When a (100) slab of cobalt blue (CoAl<sub>2</sub>O<sub>4</sub>) is calculated with r2SCAN meta-GGA, the VBM depth below vacuum is 4.58 eV.

We ran r2SCAN+rVV10 on a (100) slab of BaBi<sub>2</sub>O<sub>4</sub> [C2/m, #12] and found that its VBM depth below vacuum is 4.91 eV.

We ran r2SCAN meta-GGA on a (001) slab of Mg<sub>3</sub>B<sub>2</sub>N<sub>4</sub> [C222, #21] and found that its VBM depth below vacuum is 3.32 eV.

We ran r2SCAN meta-GGA on the (130) surface of BaZr4N6 [Cmcm] and found that its VBM depth below vacuum is 3.31 eV.

We ran r2SCAN+U+rVV10 on the (001) surface of BiCuO2 [P21/m] and found that its VBM depth below vacuum is 4.80 eV.

We ran r2SCAN meta-GGA on a (10-10) slab of Sr<sub>3</sub>HfGe<sub>2</sub>O<sub>9</sub> [P-3m1, #164] and found that its VBM depth below vacuum is 6.69 eV.

When a (11-20) slab of In<sub>3</sub>AlAs<sub>4</sub> [R3m, #160] is calculated with r2SCAN meta-GGA, the VBM depth below vacuum is 5.23 eV.

We ran r2SCAN meta-GGA on a (10-11) slab of Cr<sub>2</sub>(TeO<sub>3</sub>)<sub>3</sub> [P6<sub>3</sub>/m, #176] and found that its VBM depth below vacuum is 5.62 eV.

We ran r2SCAN meta-GGA on the (001) surface of Mg3Ta4O12F2 [P21/c] and found that its VBM depth below vacuum is 5.79 eV.

We ran r2SCAN+rVV10 on a (101) slab of Bi<sub>3</sub>AsTe<sub>3</sub> [P2<sub>1</sub>/m, #11] and found that its VBM depth below vacuum is 4.86 eV.

When a (001) slab of CsGa<sub>2</sub>RuO<sub>6</sub> [Cmcm, #63] is calculated with r2SCAN+rVV10, the VBM depth below vacuum is 3.51 eV.

We ran r2SCAN meta-GGA on a (11-20) slab of Sr<sub>9</sub>Lu<sub>3</sub>ScGa<sub>2</sub>O<sub>18</sub> [P-3c1, #165] and found that its VBM depth below vacuum is 3.43 eV.

When a (100) slab of K<sub>3</sub>BiTe<sub>3</sub> [P2<sub>1</sub>3, #198] is calculated with r2SCAN+rVV10, the VBM depth below vacuum is 4.42 eV.

We ran r2SCAN+rVV10 on the (100) surface of Th2Te3Se [P21/m] and found that its VBM depth below vacuum is 5.60 eV.

We ran r2SCAN+rVV10 on a (11-1) slab of Ba<sub>5</sub>Ge<sub>2</sub>N<sub>6</sub> [C2/c, #15] and found that its VBM depth below vacuum is 2.23 eV.

We ran r2SCAN meta-GGA on a (001) slab of HoWO<sub>4</sub>Br [P-1, #2] (remark: 4f levels left out) and found that its VBM depth below vacuum is 7.64 eV.

We ran r2SCAN meta-GGA on a (110) slab of Ta<sub>2</sub>O<sub>5</sub> [I4/mmm, #139] and found that its VBM depth below vacuum is 5.61 eV.

When a (100) slab of Bi<sub>2</sub>Sn<sub>2</sub>O<sub>7</sub> [P4<sub>1</sub>2<sub>1</sub>2, #92] is calculated with r2SCAN meta-GGA, the VBM depth below vacuum is 6.43 eV.

When the (711) surface of Ca3Mg5F16 [C2/c] is calculated with r2SCAN+rVV10, the VBM depth below vacuum is 8.28 eV.

We ran r2SCAN+U on the (001) surface of Al3VO6 [P21/m] and found that its VBM depth below vacuum is 5.04 eV.

We ran r2SCAN meta-GGA on a (111) slab of SrAg<sub>2</sub>V<sub>4</sub>O<sub>12</sub> [P4/nbm, #125] and found that its VBM depth below vacuum is 6.78 eV.

When the (001) surface of In2Ga7Te9 [C2/m] is calculated with r2SCAN+rVV10, the VBM depth below vacuum is 5.20 eV.

When a (100) slab of monoclinic NbO(PO<sub>4</sub>) is calculated with r2SCAN meta-GGA, the VBM depth below vacuum is 8.80 eV.

We ran r2SCAN meta-GGA on a (100) slab of Mg<sub>2</sub>RhTiTaO<sub>8</sub> [C2, #5] and found that its VBM depth below vacuum is 4.83 eV.